First-principles data

[r2SCAN meta-GGA] chalcopyrite cadmium tin diarsenide(110) surface (remark: on (110), next to As and Sn): r2SCAN H2(g) dissociative chemisorption barrier = 0.988 eV, r2SCAN dissociative adsorption energy of H2 (adjacent fragments) = -0.34 eV, TS energy for H2 bond scission calculated with the r2SCAN meta-GGA = 0.99 eV
[r2SCAN meta-GGA] Ta5Mo2 (C2/m, No. 12): bulk modulus B = 220 GPa
[r2SCAN meta-GGA] Mg8Cd15GeS24 (P1), (11-1) surface: specific surface energy = 0.44 J/m2
[HSE06, as a correction to r²SCAN+rVV10] Tl2BiSbTe4(111) surface (P2/m, No. 10) (remark: about 0.9 eV more on a face of like energy): IP (HSE06) = 4.44 eV, HSE06 electron affinity of the most stable surface = 3.98 eV
[HSE06 hybrid DFT] La24Al7RhO48 (Cm, No. 8): calculated VBM–CBM gap = 2.12 eV
[r²SCAN+rVV10] kesterite copper cadmium tin sulphide: calculated density = 4.83 g/cm3, signed distance to the hull of all other phases (positive above) = 11 meV atom⁻¹, atomization energy per atom = 3.69 eV atom⁻¹; vs experiment: Cu2CdSnS4 (stannite, I-42m): density = 4.778 g/cm³ (300 K, X-ray)
[QSGW] Hg3CdSe4 (Pmn21): calculated VBM–CBM gap = 0.45 eV
[r²SCAN+U] Cu4Mo5O17 (P-1, No. 2): E_form = -1.60 eV atom⁻¹
[r2SCAN meta-GGA] ScRhSi(101) surface (Pnma, No. 62): specific surface energy = 1.65 J/m2
[r2SCAN meta-GGA] Gd2HgS4 (Fd-3m, No. 227): bulk modulus B = 64 GPa
[r2SCAN meta-GGA] KAg2 (P63/mmc): modulus of rigidity (G) = 17 GPa, Young's modulus of elasticity = 45 GPa
[r²SCANh] BaPdS2 (Cmcm, No. 63): E_form = -1.50 eV atom⁻¹
[r2SCAN meta-GGA] Sm2TmSi2 (P4/mbm, No. 127): calculated density = 7.16 g/cm3, signed distance to the hull of all other phases (positive above) = -22 meV atom⁻¹, electronic density of states at the Fermi level N(E_F) = 0.65 per eV per atom
[r²SCAN+U] Na2NiTiO4 (P2/m, No. 10): E_form = -2.30 eV atom⁻¹
[HSE06 hybrid DFT] Pb3TiO5 (P21/m, No. 11): calculated smallest valence-to-conduction band separation at the same k-point = 3.40 eV, calculated band gap with SOC = 2.69 eV
[r2SCAN meta-GGA] Hf2CBi(0001) surface (P63/mmc, No. 194): r²SCAN adsorption energy E_ads of molecularly adsorbed NH3 = -1.09 eV
[r2SCAN meta-GGA] AgAl (P-6m2, No. 187): E_form = -0.02 eV atom⁻¹
[r²SCAN+rVV10] ZrSb (P63/mmc, No. 194): total magnetic moment per atom = 0.00 Bohr magnetons per atom
[r2SCAN meta-GGA] GaCr4Te8 (F-43m, No. 216): calculated density = 5.97 g/cm3, signed distance to the hull of all other phases (positive above) = 6 meV atom⁻¹, atomization energy per atom = 3.12 eV atom⁻¹, electronic density of states at the Fermi level N(E_F) = 0.38 per eV per atom
[r2SCAN meta-GGA] CaAg2Ga(111) surface (Pnma, No. 62): specific surface energy = 0.91 J/m2
[r2SCAN meta-GGA] Y2Zr3Ge4 (Pnma), (010) surface, slab: large: adsorption energy E_ads of O at the r2SCAN level = -2.644 eV
[r2SCAN meta-GGA] Ta2NbC2 (C2/c), interstitial Cl: E_b of one added Cl atom = -2.06 eV, partial atomic volume of a single added Cl atom = 14.8 Å3, Δμ_tot of the cell upon incorporation of a single Cl atom = 0.00 μB
[r²SCAN+U] Ca16GeV15O48 (P-1, No. 2) (remark: the magnetic order is undecided): maximum local magnetic moment = 0.84 μB, μ_0M_s = 0.20 T, lowest energy among non-FM spin configurations, referenced to FM = 0.0 meV per magnetic atom
[r²SCAN+rVV10] RaMo3Te3 (P63/m, No. 176): calculated density = 7.92 g/cm3, atomization energy per atom = 4.58 eV atom⁻¹